BeCdSi2P4(0 0 1) (space group I-4), terminated by half a layer of P over BeSi, from the bulk band edges
functional: r²SCAN
ionization energy: 6.11 eV

CdIn2GeAs4(0 0 1) (space group I-42m), terminated by half a layer of In over 2 As, from the bulk band edges
functional: r2SCAN+rVV10
ionization energy: 4.63 eV

Cu2Nb8O21(0 1 0) (space group C2/m), terminated by half a layer of Cu over 6 O, from the bulk band edges
functional: r²SCAN
ionization energy: 5.90 eV

rock-salt AgCl (space group Fm-3m), (311) surface, ending in half a plane of Ag over Cl, from the bulk band edges
functional: r²SCAN
ionization energy: 6.39 eV
measured: AgCl (Fm-3m): ionisation energy 6 eV (photoemission threshold)

Bi2O2(SO4) (space group C2/c), (1 1 0) facet, terminated by Bi over Bi and 5 O, from the bulk band edges
functional: HSE
ionization energy: 6.14 eV

AgScCr2O8·2H2O(0 0 1) (space group P-1), terminated by half a layer of Ag over O, from the bulk band edges
functional: HSE
ionization energy: 7.74 eV

Zn5SeS4 (space group I-4m2), (001) surface, ending in half a plane of Zn over Se, from the bulk band edges
functional: HSE
ionization energy: 6.03 eV

Ge(TeO3)2 (space group P21/c), (011) surface, ending in O over Te and O, from the bulk band edges
functional: r²SCAN
ionization energy: 7.01 eV

natrotantite (Na2Ta4O11), (01-12) facet, terminated by Na0.5O (out of NaO) over TaO, from the bulk band edges
functional: r²SCAN
ionization energy: 7.26 eV

strontium oxide chloride(11-20) (space group P63mc), terminated by Cl (out of SrCl2) over SrCl (out of SrCl2) and Sr2OCl2, from the bulk band edges
functional: HSE
ionization energy: 7.41 eV

K3GeO3(NH2) (space group P-1), (0 1 0) facet, terminated by K over H, from the bulk band edges
functional: HSE
ionization energy: 4.68 eV

BaMgTe2O7 (space group Ama2), (010) surface, ending in Ba over 2 O, from the bulk band edges
functional: r²SCAN
ionization energy: 5.22 eV

Cs2CoO3(0 2 1) (space group Cmce), terminated by Cs over O (out of CoO), Cs, O, Co (out of CoO), O and 2 O, from the bulk band edges
functional: HSE
ionization energy: 4.22 eV

rhombohedral tetraboron carbide(0001), terminated by 3 B over C, from the bulk band edges
functional: HSE
ionization energy: 5.89 eV

Y3ZrO6(21-31) (space group R-3), terminated by O over 2 O, from the bulk band edges
functional: HSE
ionization energy: 2.85 eV

Ba2Sb2O2Se3 (space group C2/m), (31-1) surface, ending in O over Se, from the bulk band edges
functional: r2SCAN+rVV10
ionization energy: 3.98 eV

ordered Mg0.5Cd0.5Te0.75Se0.25(1 1 -1) (space group C2), terminated by CdTe over Te, from the bulk band edges
functional: r2SCAN+rVV10
ionization energy: 6.10 eV

C4H3KN2O4(0 0 1) (space group C2/c), terminated by H over CO, from the bulk band edges
functional: r2SCAN+rVV10
ionization energy: 6.13 eV

BiTeSe (space group C2/m), (001) surface, ending in BiTe over Se, from the bulk band edges
functional: HSE
ionization energy: 4.80 eV

MgCdZn2S4 (space group I-42m), (001) surface, ending in half a plane of Zn over 2 S, from the bulk band edges
functional: HSE
ionization energy: 6.57 eV

MnTiO4(0 1 0) (space group P21/c), terminated by 2 O over MnTi, from the bulk band edges
functional: r2SCAN+U
ionization energy: 7.74 eV

IrAs3 (space group Im-3), (110) surface, ending in As over 2 As, from the bulk band edges
functional: HSE
ionization energy: 4.61 eV

ordered CuIn0.5Al0.5Se2(1 0 1) (space group I-4), terminated by Cu over Se, from the bulk band edges
functional: HSE
ionization energy: 5.79 eV

Ba4Bi2O9(1 0 -2) (space group P-1), terminated by O over Ba2Bi4O8, from the bulk band edges
functional: r²SCAN
ionization energy: 5.03 eV